Calculated properties

formula & symmetry & system & method & remark & result \\
\hline
zinc-blende SiGe & - & Zn replacing Si (ZnSi), an ordered alloy, charge 0, spin 1, about C3v symmetry, nucleus: Si with 4 Ge at 2.39 to 2.41 Å, 4.68 Å from the atom with the most spin, mean of 3 alike & DFT-HSE06 & probably depends on the cell's size & Voronoi atomic spin population ρ 0.017 electrons; N$_p$↑ − N$_p$↓ in the atom's PAW sphere 0.008 electrons \\
m-zirconium(IV) oxide & - & Mn replacing Zr (MnZr), charge 0, spin 3/2, about C1 symmetry, nucleus: Zr with 7 O at 2.06 to 2.28 Å, 3.3 Å from the atom with the most spin & DD-PBE0 on HSE06 geometries & - & Voronoi atomic spin population ρ 0.005 electrons \\
hexagonal gallium mononitride & - & complex formed by F replacing N and Fe replacing Ga (FN–FeGa), charge +2, spin 5/2, about Cs symmetry, nucleus: F with 1 Fe at 2.10 Å and 3 Ga at 2.21 to 2.31 Å, part of the defect, 2.1 Å from the atom with the most spin & DFT-HSE06 & - & Voronoi atomic spin population ρ 0.065 electrons; s-projected spin magnetization within the atom's PAW sphere 0.003 electrons; N$_p$↑ − N$_p$↓ in the atom's PAW sphere 0.041 electrons \\
β-gallium sesquioxide & C2/m, No. 12 & complex formed by Sn replacing Ga and Zn replacing Ga (SnGa–ZnGa), charge +1, spin 1/2, on the Ga site with 4 O at a mean 1.84 Å and the Ga site with 6 O at a mean 2.00 Å, about Cs symmetry, nucleus: Ga with 6 O at 1.88 to 2.10 Å, 4.36 Å from the atom with the most spin, mean of 2 alike & r2SCAN on HSE06 geometries & - & Voronoi atomic spin population ρ 0.000 electrons \\
baddeleyite-type hafnium(IV) oxide & - & complex formed by S replacing O and Sr replacing Hf (SO–SrHf), charge -1, spin 1/2, on the O site with 3 Hf at a mean 2.08 Å, about C1 symmetry, nucleus: Hf with 7 O at 2.06 to 2.25 Å and 1 S at 2.73 Å, 2.73 Å from the atom with the most spin & DD-PBE0 on HSE06 geometries & this charge is never the stable one & Voronoi atomic spin population ρ -0.006 electrons \\
β-trisilicon tetranitride & - & Os replacing Si (OsSi), charge +2, spin 1, about Cs symmetry, nucleus: Si with 4 N at 1.70 to 1.79 Å, 3.17 Å from the atom with the most spin & DFT-HSE06 & the ground state is unsure & Voronoi atomic spin population ρ 0.005 electrons; s-projected spin magnetization within the atom's PAW sphere 0.001 electrons; N$_p$↑ − N$_p$↓ in the atom's PAW sphere 0.003 electrons; d-orbital spin population in the atom's PAW sphere 0.002 electrons \\
diamond-cubic germanium & - & complex formed by the vacancy and interstitial F ($\mathrm{v_{Ge}}$–$\mathrm{F_{i}}$), at the measured lattice, charge -1, spin 1, about Cs symmetry, nucleus: Ge with 3 Ge at 2.45 to 2.50 Å and 1 F at 2.74 Å, with the most spin, mean of 2 alike & DFT-HSE06 & the ground state is unsure; probably depends on the cell's size & Voronoi atomic spin population ρ 0.326 electrons; s-projected spin magnetization within the atom's PAW sphere 0.067 electrons; N$_p$↑ − N$_p$↓ in the atom's PAW sphere 0.140 electrons \\
alpha-quartz silicon(IV) oxide & P3$_2$21, No. 154 & Ir replacing Si (IrSi), charge -2, spin 1/2, about C1 symmetry, nucleus: O with 1 Si at 1.58 Å and 1 Ir at 2.03 Å, 2.03 Å from the atom with the most spin & r2SCAN on HSE06 geometries & - & Voronoi atomic spin population ρ 0.029 electrons \\
diamond cubic elemental silicon & - & Bi–vacancy pair (E center) (BiSi–VSi), charge 0, spin 1/2, about Cs symmetry, nucleus: Bi with 3 Si at 2.71 Å, part of the defect, 3.35 Å from the atom with the most spin & r2SCAN on HSE06 geometries & the ground state is unsure; may be spin-contaminated & Voronoi atomic spin population ρ 0.002 electrons \\
4H-carborundum & P6$_3$mc, No. 186 & complex formed by Mg replacing Si and a Si-on-C antisite (MgSi–SiC), 4H polytype, charge +3, spin 1/2, on the quasi-cubic site of C and the quasi-cubic site of Si, about Cs symmetry, nucleus: Si with 3 C at 1.86 to 1.89 Å, 3.25 Å from the atom with the most spin & DD-PBE0 on HSE06 geometries & - & Voronoi atomic spin population ρ -0.020 electrons \\
zinc-blende GaP & F-43m & N on P's site next to interstitial H, charge 0, spin 1/2, about C3v symmetry, nucleus: Ga with 1 H at 2.12 Å and 3 P at 2.33 Å, with the most spin & r2SCAN on HSE06 geometries & - & Voronoi atomic spin population ρ 0.306 electrons \\
cubic BN (boron nitride) & F$\bar{4}$3m, No. 216 & complex formed by Si replacing B and a N vacancy defect (SiB–VN), charge +1, spin 1/2, about Cs symmetry, nucleus: Si with 3 N at 1.76 to 1.81 Å, part of the defect, 2.27 Å from the atom with the most spin & DFT-HSE06 & - & Voronoi atomic spin population ρ 0.164 electrons; s-projected spin magnetization within the atom's PAW sphere -0.006 electrons; N$_p$↑ − N$_p$↓ in the atom's PAW sphere 0.050 electrons; d-orbital spin population in the atom's PAW sphere 0.046 electrons \\
cubic C (carbon) & Fd$\bar{3}$m, No. 227 & complex formed by a substitutional Be atom and a substitutional Si atom (BeC–SiC), charge -1, spin 1/2, about C3v symmetry, nucleus: Si with 3 C at 1.75 Å and 1 Be at 1.86 Å, part of the defect and with the most spin & r2SCAN on HSE06 geometries & - & Voronoi atomic spin population ρ 0.291 electrons \\
2H-aluminium nitride & - & complex formed by Be replacing Al and an Al vacancy defect (BeAl–VAl), charge -1, spin 3/2, about Cs symmetry, nucleus: Al with 4 N at 1.87 to 1.91 Å, 1.87 Å from the atom with the most spin, mean of 2 alike & DFT-HSE06 & a state with opposed spins is lower; the ground state is unsure & Voronoi atomic spin population ρ 0.001 electrons; s-projected spin magnetization within the atom's PAW sphere -0.003 electrons; N$_p$↑ − N$_p$↓ in the atom's PAW sphere -0.005 electrons; d-orbital spin population in the atom's PAW sphere 0.004 electrons \\
cassiterite (tin(IV) oxide) & - & complex formed by In replacing Sn and In replacing Sn (InSn–InSn), charge 0, spin 1, about Cs symmetry, nucleus: Sn with 6 O at 2.01 to 2.13 Å, 2.13 Å from the atom with the most spin & DD-PBE0 on HSE06 geometries & - & Voronoi atomic spin population ρ -0.007 electrons \\
zinc-blende InP & F-43m & B on In's site next to interstitial H, charge 0, spin 1/2, about C3v symmetry, nucleus: In with 4 P at 2.56 to 2.57 Å, 10.76 Å from the atom with the most spin, mean of 3 alike & r2SCAN on HSE06 geometries & this charge is never the stable one & Voronoi atomic spin population ρ 0.001 electrons \\
bixbyite diindium trioxide & - & complex formed by N replacing O and N replacing O (NO–NO), charge +2, spin 1, about C2 symmetry, nucleus: In with 6 O at 2.12 to 2.23 Å, 4.83 Å from the atom with the most spin, mean of 2 alike & DFT-HSE06 & - & Voronoi atomic spin population ρ 0.001 electrons; N$_p$↑ − N$_p$↓ in the atom's PAW sphere 0.001 electrons \\
HfZrO$_4$ (hafnium zirconate) & Pc, No. 7 & complex formed by Si replacing Hf and an O vacancy defect (SiHf–VO), polar orthorhombic phase, Hf and Zr in alternate (001) planes, charge -1, spin 1/2, on the O site with 2 Hf and 1 Zr at a mean 2.11 Å, about C1 symmetry, nucleus: Si with 2 O at 1.72 to 1.73 Å, part of the defect and with the most spin & r2SCAN on HSE06 geometries & - & Voronoi atomic spin population ρ 0.465 electrons \\
zinc-blende gallium monoarsenide & - & interstitial W ($\mathrm{W_{i}}$), charge +2, spin 1, about C3v symmetry, nucleus: Ga with 4 As at 2.40 to 2.55 Å and 1 W at 2.56 Å, 2.56 Å from the atom with the most spin & PBEsol on HSE06 geometries & - & Voronoi atomic spin population ρ 0.013 electrons \\
ZrSiO4 & I41/amd & F on O's site next to N on O's site, charge -1, spin 1/2, about Cs symmetry, nucleus: F with 1 Si at 1.67 Å and 2 Zr at 2.26 to 2.57 Å, part of the defect, 2.26 Å from the atom with the most spin & DFT-HSE06 & this charge is never the stable one & Voronoi atomic spin population ρ 0.040 electrons; N$_p$↑ − N$_p$↓ in the atom's PAW sphere 0.004 electrons \\
α-quartz germanium(IV) oxide & P3$_1$21, No. 152 & complex formed by Hf replacing Ge and Si replacing Ge (HfGe–SiGe), charge +1, spin 1/2, about C1 symmetry, nucleus: Si with 4 O at 1.59 to 1.69 Å, part of the defect, 1.69 Å from the atom with the most spin & DFT-HSE06 & HSE06, which gave the structure, may spread the hole too far & Voronoi atomic spin population ρ -0.017 electrons; s-projected spin magnetization within the atom's PAW sphere -0.004 electrons; N$_p$↑ − N$_p$↓ in the atom's PAW sphere -0.011 electrons; d-orbital spin population in the atom's PAW sphere -0.005 electrons \\
tetragonal HfSiO$_4$ (hafnium(IV) silicate) & I4$_1$/amd, No. 141 & Mn replacing Hf (MnHf), charge +1, spin 2, about Cs symmetry, nucleus: Si with 4 O at 1.57 to 1.66 Å, 3.52 Å from the atom with the most spin & DFT-HSE06 & the ground state is unsure & Voronoi atomic spin population ρ -0.015 electrons; s-projected spin magnetization within the atom's PAW sphere -0.004 electrons; N$_p$↑ − N$_p$↓ in the atom's PAW sphere -0.010 electrons; d-orbital spin population in the atom's PAW sphere -0.005 electrons \\
hexagonal lanthanum sesquioxide & - & complex formed by Sr replacing La and an O vacancy defect (SrLa–VO), charge 0, spin 1/2, on the O site with 6 La at a mean 2.73 Å, about Cs symmetry, nucleus: La with 7 O at 2.35 to 2.73 Å, 5.52 Å from the atom with the most spin & r2SCAN on HSE06 geometries & - & Voronoi atomic spin population ρ 0.001 electrons \\
cubic yttrium sesquioxide & - & Fe replacing Y (FeY), charge -2, spin 3/2, on the Y site with 6 O at a mean 2.28 Å, about C1 symmetry, nucleus: Y with 6 O at 2.23 to 2.35 Å, 3.27 Å from the atom with the most spin & DFT-HSE06 & - & Voronoi atomic spin population ρ -0.063 electrons; s-projected spin magnetization within the atom's PAW sphere -0.004 electrons; N$_p$↑ − N$_p$↓ in the atom's PAW sphere -0.009 electrons; d-orbital spin population in the atom's PAW sphere -0.036 electrons; f-orbital spin population in the atom's PAW sphere -0.002 electrons \\